Simulation summary

Task: estimate the RPBE//r2SCAN+rVV10 result for the etch step (*NH)2(*O)SiF + HF(g) → (*NH)2SiF2 + *OH (HF breaking the Si-O back bond, with a neighbouring group of the surface as the proton's relay) on amorphous Si2N2O with 1.7 NH2, 3.4 OH and 3.4 NH per nm² (at the Si that starts bonded to F at 1.59, O at 1.64, N at 1.69 and N at 1.71 Å, whose 1.64 Å bond breaks, 1.18 nm² cell) (remark: not checked against measurements; one patch of a glass that a learned potential made; one site of one small amorphous model; the surface is metastable, as it has a lower form).
Answer: E_ads = E(surface + reactant) − E(surface) − E(reactant) -0.57 eV and ΔE_rxn (separated reactants → product, best site found) -0.55 eV

Q: What does BEEF-vdW on rev-vdW-DF2 geometries give for an ordered monolayer of the thiol C12H23F3S (R-SH → RS* + ½ H2, R = 12,12,12-trifluorododecyl) on bare Ni(111) (4.81 molecules per nm², 1 per cell) (remark: not checked against measurements; uncertain by about 0.2 μB)?
A: The ΔM_spin of the FM slab upon adsorption is -0.4 μB per molecule.

Q: What does RPBE at r2SCAN's lattice give for the (Al_Ga–Nᵢ) defect complex in wurtzite gallium nitride (P6₃mc) (charge 0, C1 symmetry, local vibrational mode: the 2nd highest of 6, shared by the defect's Al and N)?
A: The harmonic frequency ω is 779 cm⁻¹.

Task: estimate the DFT-r2SCAN result for substitutional hydrogen on an oxygen site, H_O, in amorphous indium aluminum zinc oxide (In:Al:Zn = 3:1:2) (per-site values, averaged) (remark: a learned potential made the glass; not checked against measurements; the RPA puts such levels lower in energy; some of its traps are shallow in r2SCAN, and may ionise in a larger cell; at some sites another trap is over 1 eV lower).
Answer: transition level (+/-) below Ec -0.81 eV and (+1/-1) charge transition level below the conduction band minimum, after any downhill hop in each charge state -0.96 eV